formula	space group	functional	formation energy [eV/atom]
Li2ZnCl2Br2	Cmmm, No. 65	PBEsol+D3(BJ)	-1.69
W4GeSi7	Pmm2	SevenNet-l3i5 (machine-learned potential)	-0.30